Calculated properties

At the r²SCAN molecular dynamics level, the recoil ejection of HfF from the surface of fluorinated m-HfO$_{2}$(001) with a bridging-F coverage of 7.6 nm⁻², subsequently modified by exchanging O for 2 F at 0.9 nm⁻² (one trajectory at a recoil energy of 27.05 eV, collective outward-normal kick to HfF including bridging ligands, 5 Hf-O, 1 Hf-F and 1 F-Hf surface bonds, Hf 2.23 Å below the highest atom, 1.06 nm² cell, 0 K, departing species defined as the kicked atoms and any ligands hanging on them, excluding any that split off) shows a normal-component kinetic energy of the leaving fragment at 87.99 fs of 9.71 eV, a normal-component kinetic energy of the leaving fragment at 104.06 fs of 7.40 eV, a normal-component kinetic energy of the leaving fragment at 124.35 fs of 5.77 eV, a normal-component kinetic energy of the leaving fragment at 146.35 fs of 5.91 eV, a normal-component kinetic energy of the leaving fragment at 167.07 fs of 5.14 eV and a normal-component kinetic energy of the leaving fragment at 191.78 fs of 3.75 eV.
At the r²SCAN molecular dynamics level, the recoil ejection of Si(CH3) from the surface of CH$_{3}$-functionalized amorphous SiO$_{2}$ (4.1 Si-CH$_{3}$ per nm²) (outward normal recoil of the entire Si(CH$_{3}$) group, E = 30.63 eV (3 Si-O bonds to the substrate, Si depth 2.25 Å from the topmost atom), 1.45 nm² lateral cell, 0 K, 1 trajectory, ejected fragment = kicked atoms + ligands carried along − any that split off) (remark: a learned potential made the glass) shows a normal-component kinetic energy of the leaving fragment at 42.14 fs of 4.97 eV.